Computed values

With PBE+D3(BJ), we obtain for a neutral missing Sb atom (v_Sb) (site 5 of 6) in S1 Sb2 Te2 (space group P3m1, trigonal) (45-atom cell, from the pure elements) an energy of formation of 1.91 eV.
With PBEsol, we obtain for a neutral native S interstitial (S_i) in Cd2 S1 Se3 Zn2 (space group Pm, monoclinic) (32-atom cell, from the pure elements) an energy of formation of 1.14 eV.
With PBEsol, we obtain for a sheet of Ga2TeSe (remark: doubtful) an E_vac − E_CBM of 3.84 eV.
Calculations on a neutral missing C atom (v_C) in alpha-Ti3C2Si (48-atom cell, from the pure elements) with PBEsol yield an energy of formation of 2.32 eV.
Calculations on Ga5 Mo2 (space group P4/mbm, tetragonal) with PBEsol yield an electronic density of states near the Fermi level (within about 0.4 eV) of 0.494 states/eV per atom.
With PBEsol, we obtain for Al4 Cu1 Pt1(101) surface (space group P4/mmm, tetragonal) (13.4 Å film) a work function Φ of 4.33 eV.
With PBE, we obtain for LiCu (space group P4/mmm) a cell volume per atom of 13.1 Å³/atom.
Calculations on the (11-20) surface of Pb2SSe (space group P3m1) (10.1 Å film) with PBE+rVV10L yield a VBM depth below vacuum of 4.40 eV.
With LDA, we obtain for Ge2 O6 Sn1 (space group C222, orthorhombic) (remark: doubtful) a hole eff. mass (directional harmonic avg.) of 3.435 m_e.
Calculations on a neutral missing In atom (v_In) in In1 P1 S4 (space group I-4, tetragonal) (30-atom cell) with PBEsol (remark: doubtful) yield a total magnetization of the cell of 0.999 μB and a maximum local spin moment of 0.210 μB.
Calculations on Hf substituting for Ti (Hf_Ti) in C1 O1 Ti2 (space group R-3m, rhombohedral) (12.5% Hf) with PBEsol yield an electronic density of states near the Fermi level (within about 0.4 eV) of 0.395 states/eV per atom.
With PBEsol, we obtain for Cd substituting for In (Cd_In) in w-InN (1 in 18) a computed energy gap between occupied and unoccupied states of 0.000 eV.
Calculations on Fe substituting for Ti (site 1 of 2) in BaSrTi2O6 (space group Cm) (1 in 6) with PBEsol yield a computed energy gap between occupied and unoccupied states of 0.000 eV.
With LDA, we obtain for a substitutional B atom (B_C) in a sheet of C (under +2% of biaxial strain in its plane, 12.5% B) (remark: doubtful) a work function Φ of 5.84 eV.
With PBE, we obtain for Cd1 P1 Te3 (space group R-3, rhombohedral) a computed VBM–CBM gap of 0.42 eV.
Calculations on Ag2 Co1 Cu1(110) surface (space group P4mm, tetragonal) (5.8 Å film) with PBE (remark: doubtful: it includes the strain energy of another functional's geometry) yield a surface energy per unit area of 1.22 J m⁻².